monoclinic Ba$_{5}$Co$_{5}$O$_{14}$ in C2, (100) surface plane, terminated by Ba$_{2}$CoO$_{2}$ over O, from the bulk band edges by r2SCAN+U → electron affinity 3.23 eV
orthorhombic BaSr$_{3}$O$_{4}$ in Cmmm, (201) surface plane, terminated by BaSr$_{3}$O$_{4}$ over BaSr$_{3}$O$_{4}$, from the bulk band edges by hybrid DFT (HSE06) → electron affinity 0.10 eV
Ca2InOsO6 in P21/c, (001) surface, ending in 2 O over InOs, from the bulk band edges by hybrid DFT (HSE06) → electron affinity 3.46 eV
triclinic Ca$_{5}$Ge$_{3}$O$_{11}$ in P$\bar{1}$, (001) surface plane, terminated by 2 O over Ca, a half layer of Ca and Ge, from the bulk band edges by hybrid DFT (HSE06) → electron affinity 0.97 eV
CuAu-I ordered InGaAs$_{2}$, (001) surface plane, terminated by a half layer of In over As, from the bulk band edges by r2SCAN+rVV10 → electron affinity 4.18 eV
rhombohedral CaAl$_{2}$As$_{2}$O$_{7}$ in R32, (0001) surface plane, terminated by a half layer of Ca over 3 O, from the bulk band edges by DFT (r2SCAN) → electron affinity 0.83 eV
orthorhombic Ag$_{2}$TeS$_{3}$ in Cmc2$_{1}$, (100) surface plane, terminated by S over Ag, from the bulk band edges by hybrid DFT (HSE06) → electron affinity 3.82 eV
C3H4KN7O in P21, (10-1) surface, ending in K (out of KH) over O, H (out of KH) and HN2, from the bulk band edges by hybrid DFT (HSE06) → electron affinity 0.56 eV
hexagonal W$_{3}$MoSe$_{8}$ in P$\bar{6}$m2, (0001) surface plane, terminated by Se over W, Se, Se, W, Se, Se and Mo, from the bulk band edges by r2SCAN+rVV10 → electron affinity 4.01 eV
rhombohedral RbTmS$_{2}$ in R$\bar{3}$m, (0001) surface plane, terminated by a half layer of Rb over S, from the bulk band edges by r2SCAN+rVV10 (remark: The ionisation energy lies outside the usual range, so it may be wrong; 4f levels left out) → electron affinity -0.96 eV
triclinic GaV$_{2}$O$_{5}$ in P$\bar{1}$, (01$\bar{1}$) surface plane, terminated by Ga over a half layer of O, O and V, from the bulk band edges by hybrid DFT (HSE06) → electron affinity 4.71 eV
triclinic Te$_{3}$SeO$_{8}$ in P$\bar{1}$, (101) surface plane, terminated by Te over O, from the bulk band edges by hybrid DFT (HSE06) → electron affinity 2.63 eV
Bi2Pt2O7 in Fd-3m, (100) surface, ending in half a plane of Bi2Pt2 over O, from the bulk band edges by DFT (r2SCAN) → electron affinity 3.50 eV
tetragonal YbHCl in P4/nmm, (103) surface plane, terminated by YbCl over H, from the bulk band edges by hybrid DFT (HSE06) → electron affinity 1.46 eV
orthorhombic Ca$_{2}$PN$_{3}$ in Cmce, (010) surface plane, terminated by Ca over N, from the bulk band edges by hybrid DFT (HSE06) → electron affinity -1.08 eV
rhombohedral Ca$_{2}$Pt$_{3}$O$_{8}$ in R$\bar{3}$m, (20$\bar{2}$5) surface plane, terminated by Ca over O, from the bulk band edges by DFT (r2SCAN) → electron affinity 3.48 eV
orthorhombic silver(I) selenate (Ag$_{2}$SeO$_{4}$) in Fddd, (001) surface plane, terminated by 2 O over Ag$_{2}$Se, from the bulk band edges by DFT (r2SCAN) → electron affinity 5.74 eV
monoclinic K$_{2}$MnP$_{2}$S$_{6}$ in P2$_{1}$/c, (001) surface plane, terminated by 2 S over P, from the bulk band edges by hybrid DFT (HSE06) → electron affinity 2.92 eV
trigonal BaZnMnF$_{6}$ in P312, (11$\bar{2}$0) surface plane, terminated by F over F and F, from the bulk band edges by hybrid DFT (HSE06) → electron affinity 1.88 eV
orthorhombic copper selenophosphate (Cu$_{3}$PSe$_{4}$) in Pmn2$_{1}$, (100) surface plane, terminated by CuPSe$_{2}$ over Cu$_{2}$Se$_{2}$, from the bulk band edges by hybrid DFT (HSE06) → electron affinity 4.78 eV
rhombohedral PdGeF$_{6}$ in R$\bar{3}$, (01$\bar{1}$2) surface plane, terminated by F over 2 F, from the bulk band edges by DFT (r2SCAN) → electron affinity 6.49 eV
Ba2P2O7 in Pnma, (101) surface, ending in Ba over BaO2 and PO3, from the bulk band edges by DFT (r2SCAN) → electron affinity -1.53 eV
orthorhombic BaYCuSe$_{3}$ in Cmcm, (130) surface plane, terminated by Cu over Ba, from the bulk band edges by r2SCAN+rVV10 → electron affinity 2.89 eV
monoclinic Ga$_{2}$AlAsTe$_{3}$ in Cm, (001) surface plane, terminated by a half layer of Ga over Te, from the bulk band edges by hybrid DFT (HSE06) → electron affinity 4.50 eV
triclinic C$_{15}$H$_{12}$CoN$_{6}$O$_{3}$ in P$\bar{1}$, (100) surface plane, terminated by N (out of CNH$_{2}$) over N, C (out of C$_{3}$NH), C, C, 2 C, H, C$_{2}$NH (out of C$_{3}$NH), C, C, NH, CH$_{2}$ (out of CNH$_{2}$) and H, from the bulk band edges by r2SCAN+rVV10 → electron affinity 4.35 eV
chalcopyrite copper iron disulfide, (101) surface plane, terminated by a half layer of S over Fe, S and Cu, from the bulk band edges by hybrid DFT (HSE06) → electron affinity 5.21 eV
CaFe2O4-type magnesium aluminium oxide, (100) surface plane, terminated by O over Al, from the bulk band edges by DFT (r2SCAN) → electron affinity -0.45 eV
tetragonal Sr$_{2}$CuO$_{2}$(CO$_{3}$) in I4/m, (001) surface plane, terminated by a half layer of O over a half layer of O$_{4}$C$_{4}$, a half layer of O and Sr, from the bulk band edges by DFT (r2SCAN) → electron affinity 5.43 eV
monoclinic Sr$_{2}$SiTe$_{2}$S$_{2}$ in P2$_{1}$/m, (10$\bar{1}$) surface plane, terminated by Sr over Te, from the bulk band edges by r2SCAN+rVV10 → electron affinity 2.81 eV
quadruple perovskite CaCu$_{3}$Mn$_{4}$O$_{12}$, (110) surface plane, terminated by 2 O over O, from the bulk band edges by DFT (r2SCAN) → electron affinity 5.70 eV
monoclinic Na$_{2}$NbO$_{2}$(AsO$_{4}$) in C2/c, (100) surface plane, terminated by a half layer of Na over O, from the bulk band edges by hybrid DFT (HSE06) → electron affinity 1.95 eV
monoclinic BaSrCuO$_{3}$ in C2/m, (001) surface plane, terminated by Ba over O, from the bulk band edges by hybrid DFT (HSE06) (remark: The ionisation energy lies outside the usual range, so it may be wrong) → electron affinity -0.22 eV